First-principles data

Compound & Theory & Remark & Ni-for-Rh replacement energy (reference states: ferromagnetic solid for Ni, elemental solid for Rh) [eV] & Segregation energy relative to the equivalent site 4.5 Å below the surface (negative if this site is favored) [eV] \\
\hline
one Ni solute atom at a top-plane substitutional site of the Rh(211) stepped surface & BEEF-vdW on rescaled rev-vdW-DF2 geometries & the same calculation in rev-vdW-DF2 missed its lab check on pure metals & -0.09 & -0.30 \\